amorphous In-Ga oxide (In:Ga = 1:5), O atom (bonded to 1 In and 2 Ga; 2.37 Å from the defect) at interstitial H (charge +1; as a hydroxyl; nearest metals Ga at 2.5 Å, In at 2.6 Å, Ga at 2.6 Å, Ga at 2.7 Å and In at 2.8 Å)
functional: r2SCAN
remark: such values missed their lab check; a learned potential made the glass
C_Q (e²qQ/h) of ¹⁷O: 4.79 MHz
EFG tensor asymmetry: 0.61